First-principles data

gaseous SnCl2Br2, name: dibromodichlorotin | G0W0@ωB97X-D3(BJ)//ωB97X-D3(BJ) (remark: not checked against measurements) | electron binding energy of occupied level 8, numbered downward from the highest with degenerate levels taken together 17.3 eV | electron binding energy of occupied level 9, numbered downward from the highest with degenerate levels taken together 24.8 eV | electron binding energy of occupied level 10, numbered downward from the highest with degenerate levels taken together 25.3 eV | electron binding energy of occupied level 11, numbered downward from the highest with degenerate levels taken together 25.9 eV
Ge(001)–Al2O3 interface, Ge dangling bond (backed by three Ge) with added F (charge 0; 0.4 Å into the amorphous Al2O3 from the interface; nearest its centre are F at 0.9 Å, Ge at 0.9 Å and O at 2.1 Å) in a stack | PBEsol on HSE06 geometries (remark: atoms' shifts narrowly missed their lab check; one small model of the interface; the defect has rebonded away from its first site) | initial-state Ge 2p BE with the defect minus that without it, for one atom 0.9 Å from the defect center 0.40 eV | initial-state O 1s BE with the defect minus that without it, for one atom 2.1 Å from the defect center 0.81 eV | initial-state Ge 2p BE with the defect minus that without it, for one atom 2.6 Å from the defect center -0.53 eV | initial-state Ge 2p BE with the defect minus that without it, for one atom 2.9 Å from the defect center -0.03 eV | initial-state O 1s BE with the defect minus that without it, for one atom 3.1 Å from the defect center -0.16 eV | initial-state Al 2p BE with the defect minus that without it, for one atom 3.2 Å from the defect center 0.24 eV
ordered Hf0.5Zr0.5O2 in Pc, complex formed by H at an interstitial site and La on the Zr site, polar orthorhombic phase, Hf and Zr in alternate (001) planes, charge -2, C1 symmetry, atom: the defect's H, with 1 Hf, 1 Zr, 5 O and 1 La as neighbours | r2SCAN | single-atom spring constant k_max along the stiffest direction with all other atoms clamped 7.41 eV/Å² | intermediate principal value of the onsite force-constant tensor Φii (all other atoms clamped) 4.97 eV/Å² | lowest eigenvalue of the single-atom Hessian (all other atoms frozen) 4.45 eV/Å² | EZP(H) − EZP(D) in the harmonic approximation 66 meV
polar orthorhombic Pca21 phase of HfO2 with selenium on 1.56% of the anion sites, uniform switching with interconversion of polar and spacer layers, Hf32O63Se supercell, no external stress | r2SCAN (remark: the same calculation in r2SCAN+rVV10 missed its lab check; real films switch at far lower fields) | intrinsic coercive field from the maximum slope of the switching path, forward 15.5 MV/cm | homogeneous-switching coercive field from the path's steepest slope, backward 16.6 MV/cm
2H-AlN, complex formed by a vacancy on the Al sublattice and Zn on the Al site, charge 0, spin 1, about Cs symmetry, nucleus: Al with 4 N at 1.85 to 1.90 Å, 4.66 Å from the atom with the most spin, mean of 2 alike | r2SCAN on HSE06 geometries (remark: the ground state is unsure; may be spin-contaminated) | aluminum-27 nuclear quadrupole coupling eQV_zz/h 3.13 MHz | N↑ − N↓ in the atom's Voronoi cell -0.001 electrons
hafnon (HfSiO4), complex formed by P on the Si site and F on the O site, minimum-energy configuration at every charge state | r2SCAN (remark: the pair may not be bound; not checked against measurements) | min eig(Pij), elastic dipole tensor, q = +2, EF − E_VBM = 0 (positive for expansion) -0.5 eV | middle eigenvalue of the elastic dipole tensor, charge state +2, EF at the valence band maximum (positive for lattice expansion) 0.4 eV | largest principal value of the elastic dipole tensor in charge state +2 with the Fermi level at the VBM (positive for lattice expansion) 4.7 eV
In-Ga-Zn oxide (amorphous, 1:3:2 metal atomic ratio), Zn atom (bonded to 4 O; 3.92 Å from the defect) at interstitial H (charge -1; as H on metal; nearest metals Ga at 1.8 Å, In at 2.1 Å, Ga at 2.5 Å, Zn at 2.6 Å and Ga at 2.6 Å) | r2SCAN (remark: such values missed their lab check; a learned potential made the glass; usually not the lowest form at this charge) | ⁶⁷Zn NMR quadrupolar coupling parameter C_Q 28.0 MHz | ηQ 0.19
B4 ZnO, complex formed by a vacancy on the Zn sublattice and Be on the Zn site, at the energy minimum of the migration path | r2SCAN (remark: a rival form or path lies close; not checked against measurements) | min eig(Pij), elastic dipole tensor, q = -2, EF − E_VBM = 0 (positive for expansion) -12.6 eV | middle eigenvalue of the elastic dipole tensor, charge state -2, EF at the valence band maximum (positive for lattice expansion) -12.3 eV | largest principal value of the elastic dipole tensor in charge state -2 with the Fermi level at the VBM (positive for lattice expansion) -9.5 eV
oxidation of the Si–Ge bond in the SiGe cluster model SiF3-Ge(GeH3)3 by HO2⁻ in water, extra explicit H2O: 3, etchant: 1 mol/L, reaction type: multistep oxidation | ωB97M-V/SMD//B3LYP-D4 (remark: this method missed its lab check; another path, with a much lower barrier, may be taken instead; ωB97M-V's barriers for Ge and SiGe are far above those from measured etch rates) | overall free-energy barrier ΔG‡ (25 °C, largest climb from the reactants or any earlier minimum) 36.6 kJ mol⁻¹ | log10 of the per-bond transition state theory rate in s⁻¹ at 25 °C in 1 M etchant 6.4
gas-phase reaction [InCl2(OAc)]2 → 2 InCl2(OAc) | a collision-limit estimate on CCSD(T)//PBE0-D3(BJ) (remark: not checked against measurements) | log10 of the upper-bound first-order rate constant (s⁻¹) in the high-pressure limit at 200 °C 7.1 | log10 of the upper-bound first-order rate constant (s⁻¹) in the high-pressure limit at 300 °C 9.1 | log10 of the upper-bound first-order rate constant (s⁻¹) in the high-pressure limit at 400 °C 10.5
amorphous InZnO_x (In/Zn = 5/1), 10 O atoms (those within 4 Å of the defect) at an O vacancy (charge +2; the missing O was bonded to 3 In; nearest metals In at 2.3 Å, In at 2.5 Å, In at 3.0 Å, In at 3.6 Å and In at 3.7 Å) | r2SCAN (remark: not checked against measurements; a learned potential made the glass; includes a lasting rearrangement of the glass; without the cell's charged background, about 0.2 eV higher per unit of positive charge) | average initial-state O 1s core-level binding energy shift relative to the same atoms in the defect-free structure -0.13 eV
In-Ga-Zn oxide (amorphous, 2:1:3 metal atomic ratio), O atom (neighbours Ga at 1.78 Å (which has 4 O), Zn at 1.88 Å (4 O), Zn at 1.97 Å (4 O)), non-defective cell, melt-quench realization 7, spectrum broadened by 1 eV, photon energies calibrated using the experimental ZnO peak | r2SCAN with half a core hole (remark: not checked against measurements; a learned potential made the glass) | O K-edge XANES peak height (absolute cross section, peak 1 of 2) 1.05 Mb | σ_peak (O K-edge, 2nd of 2 peaks) 1.08 Mb
bare Pd(111), reaction Ti(NMe2)4 → Ti(NMe2)3* + NMe2* (dissociative adsorption), 1.05 nm² cell | r2SCAN+rVV10 (remark: not checked against measurements; r2SCAN+rVV10's magnetism here may be an artefact) | adsorption energy before reaction (negative if bound) -3.05 eV | E_rxn (product vs. separated reactants) -2.32 eV | energy of the product at the best site found, relative to the separated reactants -2.90 eV
Si–N bond rupture upon H3PO4 attack on the silicon nitride model compound Si(NH2)2(OH)-NHSiH3 in aqueous media, 3 additional explicit water molecules, 1 M etchant, associative mechanism, second alternative to the lowest pathway found | r2SCAN-D4/SMD//B3LYP-D4 (remark: this method missed its lab check; ωB97M-V's Si-N barriers are far below those from measured etch rates) | overall free-energy barrier ΔG‡ (25 °C, largest climb from the reactants or any earlier minimum) 47.5 kJ mol⁻¹
zinc-blende GaAs in F-43m, complex formed by a vacancy on the As sublattice and Sn on the Ga site, net charge 0 e | r2SCAN (remark: the vacancy's electrons may be shared out unevenly) | average Bader charge of 2 Ga atoms 4.3 Å from the defect center 0.66 e | As Bader charge (one atom, 4.8 Å from the defect center) -0.66 e | Ga Bader charge (one atom, 5.1 Å from the defect center) 0.65 e | Ga Bader charge (one atom, 5.7 Å from the defect center) 0.66 e
monoclinic Ga2O3, complex formed by Sn on the Ga site and Be on the Ga site, charge +1, spin 1/2, on the Ga site with 4 O at a mean 1.84 Å and the Ga site with 6 O at a mean 2.00 Å, about Cs symmetry, nucleus: Ga with 6 O at 1.92 to 2.10 Å, 2.1 Å from the atom with the most spin, mean of 2 alike | DD-PBE0 on HSE06 geometries (remark: the isotropic part lacks core polarization) | isotropic hf interaction constant a of ⁶⁹Ga -47.6 MHz | dipolar hyperfine coupling T(⁶⁹Ga) (A∥ = A_iso + 2T) -0.85 MHz